DFT (r2SCAN) run on a-InGaZnO4 (low density, 5.53 g/cc), O atom (bonded to 3 In and 1 Ga; 3.33 Å from the defect) at an O vacancy (charge 0; the missing O was bonded to 3 In; nearest metals In at 1.8 Å, In at 2.3 Å, In at 2.3 Å, Ga at 3.6 Å and Zn at 3.6 Å) (remark: such values missed their lab check; a learned potential made the glass) finished: C_Q (e²qQ/h) of ¹⁷O = -3.15 MHz, quadrupolar asymmetry parameter ηQ = 0.34